DFT (r2SCAN) run on RuSi in Pm-3m, in biaxial tension in (111), equal strains in the plane, free along its normal (remark: past the first instability in r2SCAN) finished: perpendicular strain ε⊥ at an in-plane biaxial strain of 18% = -7.7 %, perpendicular strain ε⊥ at an in-plane biaxial strain of 20% = -8.0 %, perpendicular strain ε⊥ at an in-plane biaxial strain of 22% = -8.3 %, perpendicular strain ε⊥ at an in-plane biaxial strain of 24% = -8.5 %, perpendicular strain ε⊥ at an in-plane biaxial strain of 26% = -8.7 %
DFT (r2SCAN) run on vanadium aluminium carbide in P6₃/mmc, MAX phase, [2-1-10] shear in the (0001) plane with the other five stress components relaxed finished: strain perpendicular to the slip plane at a shear strain of 15.8% = 2.5 %, strain perpendicular to the slip plane at a shear strain of 17.5% = 2.9 %
DFT (r2SCAN) run on ZrN in Fm-3m, in shear on (001) along [100], other stresses relaxed finished: strain perpendicular to the slip plane at a shear strain of 1.4% = 0.0 %, strain perpendicular to the slip plane at a shear strain of 3.5% = 0.0 %, strain perpendicular to the slip plane at a shear strain of 7% = 0.1 %, strain perpendicular to the slip plane at a shear strain of 10.5% = 0.2 %, strain perpendicular to the slip plane at a shear strain of 14% = 0.5 %, strain perpendicular to the slip plane at a shear strain of 17.5% = 1.0 %
DFT (r2SCAN) run on TaAl3 in I4/mmm, D022 structure, in biaxial tension in (100), equal strains in the plane, free along its normal finished: perpendicular strain ε⊥ at an in-plane biaxial strain of 0.8% = -0.5 %, perpendicular strain ε⊥ at an in-plane biaxial strain of 2% = -1.2 %, perpendicular strain ε⊥ at an in-plane biaxial strain of 4% = -2.5 %, perpendicular strain ε⊥ at an in-plane biaxial strain of 6% = -3.8 %, perpendicular strain ε⊥ at an in-plane biaxial strain of 8% = -5.4 %
DFT (r2SCAN) run on zinc monoxide in P6₃mc, hexagonal wurtzite, stretched by the same strain along both axes in (0001), thickness unconstrained finished: perpendicular strain ε⊥ at an in-plane biaxial strain of 0.8% = -0.8 %, perpendicular strain ε⊥ at an in-plane biaxial strain of 2% = -2.1 %, perpendicular strain ε⊥ at an in-plane biaxial strain of 4% = -4.5 %, perpendicular strain ε⊥ at an in-plane biaxial strain of 5% = -5.9 %, perpendicular strain ε⊥ at an in-plane biaxial strain of 5.5% = -6.8 %, perpendicular strain ε⊥ at an in-plane biaxial strain of 6% = -7.8 %
DFT (r2SCAN) run on aluminium arsenide in F-43m, isotropic in-plane tensile strain, (100) orientation, out-of-plane lattice spacing optimized finished: perpendicular strain ε⊥ at an in-plane biaxial strain of 0.8% = -0.8 %, perpendicular strain ε⊥ at an in-plane biaxial strain of 2% = -1.9 %, perpendicular strain ε⊥ at an in-plane biaxial strain of 4% = -4.0 %, perpendicular strain ε⊥ at an in-plane biaxial strain of 6% = -6.1 %, perpendicular strain ε⊥ at an in-plane biaxial strain of 8% = -8.4 %, perpendicular strain ε⊥ at an in-plane biaxial strain of 10% = -10.7 %
DFT (r2SCAN) run on elemental silicon in Fd-3m, ordered alloy formed by replacing 1 out of every 16 Si atoms with Se, charge-neutral Si₁₅Se cell with R3m symmetry, sheared on the (111) plane in the [11-2] direction, remaining stresses relaxed to zero (remark: the cell distorts with no load, and only one orientation of that was followed; a metastable form, as the cell has a lower one with no load) finished: strain perpendicular to the slip plane at a shear strain of 1.4% = 0.0 %, strain perpendicular to the slip plane at a shear strain of 3.5% = 0.0 %, strain perpendicular to the slip plane at a shear strain of 7% = 0.1 %, strain perpendicular to the slip plane at a shear strain of 8.8% = 0.1 %, strain perpendicular to the slip plane at a shear strain of 10.5% = 0.1 %, strain perpendicular to the slip plane at a shear strain of 11.4% = 0.1 %